Computed values

Formula; Space group; Case; Method; Remark; Result
the reaction SiN* → N* + Si* on Mo(321); -; -; RPBE//rev-vdW-DF2; the barrier may be too low, as DFT didn't follow the whole path; ETS − EIS, with the adsorbed reactant as initial state 0.32 eV
KCu4As2; R-3m; r2SCAN structure; r2SCAN+SOC + Boltzmann transport with a constant mean free path; not checked against measurements; "transverse ordinary magnetoresistance Δρ/ρ0 (three-axis mean, B × mean free path = 100 T·nm) 1.2 %; transverse ordinary magnetoresistance Δρ/ρ0 (three-axis mean, B × mean free path = 1000 T·nm) 44 %; ordinary (orbital) longitudinal magnetoresistance averaged over three axes at a field–mean-free-path product of 100 T nm 1.0 %; ordinary (orbital) longitudinal magnetoresistance averaged over three axes at a field–mean-free-path product of 1000 T nm 15 %"
clean Ru(0001) surface; -; "tetraisopropoxohafnium adsorbed on a full inhibitor layer of (dimethylamino)trimethylsilane (bound by SiMe3(NMe2) → SiC5H14N* + ½ H2; 1.9 per nm²), less one molecule per cell,, 10 Pa gas pressure, 1.57 nm² cell"; transition-state theory on optB88-vdW//r2SCAN+rVV10; "not checked against measurements; with estimated vibrations"; lg θeq for molecular adsorption at 250 °C, with no reactions considered 0.0
amorphous HfO2 with 6.7 OH per nm²; -; inhibitor layer of HCOOH (bound by HCOOH + OH* → CHO2* + H2O), 1.19 nm² cell; r2SCAN+rVV10; "this method missed its lab check on layers' densities and losses; one patch of a glass that a learned potential made"; saturated surface coverage, with filling stopped when sites run out or the energy gain per further molecule is more than 1.0 eV below that of the first 6.7 molecules per nm²
electron-induced loss of a singly charged chlorine cation from gas-phase TaCl2I leaving neutral TaClI and 2 free electrons; -; -; B2GP-PLYP-D3(BJ)//ωB97X-D3(BJ); "not checked against measurements; a ground state's spin is unsure"; thermochemical onset at 0 K 17.71 eV
bare NiSi(010), in the setting Pnma, whose b is the shortest axis; -; "F atom (in C4F5; bonded to C; F-C 1.40 Å) of reacted hexafluorobutadiene (split into C4F5 (on Ni and Si) and F (on Si)), coverage 0.89 per nm²"; r2SCAN+rVV10; "the thin slab distorts; the surface is metastable, as it has a lower form; other products may be lower"; height z (z = 0 at the top heavy atom of the adsorbate-free surface) 2.8 angstrom
amorphous SiO2 with 4.1 OH/nm²; -; "reaction O-H* + O-Zr(NMe2)3* → (O)2Zr(NMe2)2* + HNMe2 (later ligand exchange; following O-H* + Zr(NMe2)4 → O-Zr(NMe2)3* + HNMe2; the grafted Zr is bonded to one O of the surface), 1.45 nm² surface cell"; ωB97M-V//r2SCAN+rVV10; "r2SCAN+rVV10 missed its lab check on barriers; may be largely strain; one patch of a glass that a learned potential made"; activation energy 0.19 eV
silicon; -; technetium interstitial, most stable geometry for each charge state; HSE06; -; "ε(0/-1) − E_VBM at ΔV/V = -1.5% (hydrostatic) 0.953 eV; ε(0/-1) − E_VBM at ΔV/V = +1.5% (hydrostatic) 0.976 eV; defect level (0/-1) above Ev with -2% biaxial strain in the (001) plane, in the energetically preferred orientation 0.870 eV; thermodynamic transition level (0/-1) relative to the valence band maximum, uniaxial stress along [110] giving -1% strain, energetically preferred orientation 0.893 eV; thermodynamic transition level (0/-1) relative to the valence band maximum, uniaxial stress along [110] giving +1% strain, energetically preferred orientation 0.935 eV"